DFT results

We ran PBE on orthorhombic Co3FeZr8 (C222, no. 21) and found that its lattice constant a is 5.607 Å, its lattice constant b is 8.910 Å and its lattice constant c is 8.911 Å.
When ZnGeO2 (P4mm) is calculated with LDA (remark: doubtful: it includes the strain energy of another functional's geometry), the formation energy is -1.34 eV/atom.
When cubic Si4GeC3 (P-43m, no. 215) (-1% [111] uniaxial strain) is calculated with MACE-MPA-0 (machine-learned potential), the energy relative to the unstrained cell is 1.019 meV/atom and the uniaxial stress, positive in tension is -2.543 GPa.
When Sn2GeSeTe2 (P-3m1) (-1% biaxial strain in the (10-10) plane) is calculated with PET-MAD-S 1.6 (machine-learned potential), the energy relative to the unstrained cell is 1.161 meV/atom and the mean in-plane stress, positive in tension is -0.683 GPa.
We ran PBE on trigonal GaInAl2O6 (P-3m1, no. 164) (+1.6% biaxial (0001) strain at constant perpendicular cell length) and found that its mean distance to the nearest neighbour is 1.952 Å, its shortest distance from Ga to its first shell of neighbours is 2.110 Å and its longest distance from Ga to its first shell of neighbours is 2.110 Å.
We ran MACE-MPA-0 (machine-learned potential) on orthorhombic AgCsO (Cmcm, no. 63) and found that its shear modulus (Hill average) is 7.44 GPa, its Young's modulus (Hill average) is 20.13 GPa, its Poisson's ratio (Hill average) is 0.353, its longitudinal speed of sound in a polycrystal is 2.658 km/s, its transverse speed of sound in a polycrystal is 1.268 km/s and its elastic Debye temperature is 135.6 K.
When 1T-TiTe2 (P-3m1) is calculated with LDA (remark: without LO-TO splitting), the highest zone-center phonon is 282 cm-1.
When trigonal Zn5CdS3Se3 (P3m1, no. 156) is calculated with Stillinger-Weber (force field), the elastic constant C44 is 33.90 GPa.